{"formula": "Ga2TeS", "sg": "R-3m", "xc": "PET-OMat-S (machine-learned potential)", "lowest optical phonon at the zone centre (negative if imaginary) [cm⁻¹]": 41.98}
{"formula": "ZnCd2F2Br4", "sg": "Pmmm", "xc": "PBEsol+U", "volume [Å³ per atom]": 28.2}
{"formula": "NaYbS2", "sg": "R-3m", "case": "+2% uniaxial strain along [0001], other dimensions held", "xc": "SevenNet-0+D3(BJ) (machine-learned potential)", "energy relative to the unstrained cell [meV/atom]": 1.000, "uniaxial stress, positive in tension [GPa]": 0.713}
{"formula": "Y2Sc4InN7", "sg": "Cm", "case": "-2.25% uniaxial strain along [100]", "xc": "mBJ", "hole mass (harmonic mean over directions) [m_e]": 0.655}
{"formula": "BaPtP", "sg": "P213", "case": "on the lattice of BaPtAs", "xc": "DFT (PBEsol)", "density of states within about 0.4 eV of the Fermi level [states/eV per atom]": 0.425}
{"formula": "BaAlSi", "sg": "P-6m2", "case": "-0.5% biaxial strain in the (0001) plane", "xc": "r2SCAN meta-GGA", "lattice constant a [Å]": 4.280, "lattice constant c [Å]": 5.225, "density [g/cm³]": 3.854, "mean distance to the nearest neighbour [Å]": 2.846, "shortest distance from Al to its first shell of neighbours [Å]": 2.471, "longest distance from Al to its first shell of neighbours [Å]": 2.471}
{"formula": "LiLa2RuO6", "sg": "P21/c", "case": "-1.5% biaxial strain in the (010) plane", "xc": "TPSS", "net moment [μB per atom]": 0.30}
{"formula": "Hf3ZrO8", "sg": "Amm2", "case": "+1% uniaxial strain along [001]", "xc": "DFT (PBEsol)", "longest distance from Zr to its first shell of neighbours [Å]": 2.070, "mean transverse strain [%]": -0.107}